Compound  Case  Functional  Remark  Result
near-interfacial nitrogen vacancy in the Al2O3/GaN(0001) system  4.1 Å inside GaN from its Ga-polar (0001) interface with Al2O3 (interface 1), bonded to 4 Ga  HSE06  one site in one model; this method missed its lab check  vertical trap level above E_V of GaN, charge state 0 → -1 3.79 eV; energy gained by relaxing the defect in charge state -1 from the geometry of charge state 0 0.77 eV; vertical trap level above E_V of GaN, charge state -1 → 0 2.22 eV; energy gained by relaxing the defect in charge state 0 from the geometry of charge state -1 0.80 eV; mass-weighted distortion ΔQ (0/-1) 3.6 amu^½ Å
N vacancy near the interface of Si3N4 on polar GaN surfaces  GaN side of interface 2, the N-face (000-1) of GaN facing Si3N4, 6.0 Å in, 4 Ga neighbours  HSE06  one site in one model; this method missed its lab check; includes rebonding  vertical trap level above E_V of GaN, charge state 0 → -1 3.82 eV; energy gained by relaxing the defect in charge state -1 from the geometry of charge state 0 0.71 eV; vertical trap level above E_V of GaN, charge state -1 → 0 2.32 eV; energy gained by relaxing the defect in charge state 0 from the geometry of charge state -1 0.79 eV; mass-weighted distortion ΔQ (0/-1) 7.6 amu^½ Å
near-interfacial oxygen vacancy in the SiO2/GaN(1-100) system  a-SiO2 side, 3.5 Å from interface 2, site with 2 Si nearest neighbors  HSE06  one site in one model; a metastable level; this method missed its lab check; includes rebonding  vertical trap level above E_V of GaN, charge state +1 → +2 0.15 eV; energy gained by relaxing the defect in charge state +2 from the geometry of charge state +1 2.49 eV; mass-weighted distortion ΔQ (+2/+1) 14.0 amu^½ Å
near-interface V_Ga, fully strained (pseudomorphic) Al0.5Ga0.5N on GaN(0001)  interface 2: N-polar GaN(000-1) in contact with Al0.5Ga0.5N, site 6.0 Å into Al0.5Ga0.5N with 4 N neighbours  HSE06  one site in one model; this method missed its lab check  vertical trap level above E_V of GaN, charge state -1 → -2 2.21 eV; energy gained by relaxing the defect in charge state -2 from the geometry of charge state -1 0.63 eV; vertical trap level above E_V of GaN, charge state -2 → -1 1.00 eV; energy gained by relaxing the defect in charge state -1 from the geometry of charge state -2 0.58 eV; mass-weighted distortion ΔQ (-1/-2) 1.5 amu^½ Å
interstitial H near the interface of pseudomorphic Al0.25Ga0.75N on GaN(0001)  2.7 Å into the GaN from interface 1, the Ga face, (0001), of GaN against Al0.25Ga0.75N, bonded to 1 N at charge +1, bonded to 3 Ga at charge -1  HSE06  one site in one model; one charge is only metastable; its depth differs with its charge; this method missed its lab check; includes rebonding  vertical trap level above E_V of GaN, charge state 0 → +1 0.04 eV; energy gained by relaxing the defect in charge state +1 from the geometry of charge state 0 3.70 eV; mass-weighted distortion ΔQ (+1/0) 7.4 amu^½ Å